Simulation summary

formation of Ga(CH3CH)(C2H5)2 and HCl from Ga(C2H5)3 and a free Cl atom via gas-phase abstraction
functional: ωB97X-D3(BJ)
Hirshfeld charge q(Ga) in the first product: 0.46 e
length of the new chlorine–hydrogen bond in the second reaction product: 1.28 Å
Cl-H Mayer BO (bond formed, product 2): 0.99
Hirshfeld charge of the chlorine atom in the second product: -0.13 e